Formula, Symmetry, Functional, Heat of formation [eV atom⁻¹]
orthorhombic Ga2SrSe4, Cccm, DFT (PBE), -1.06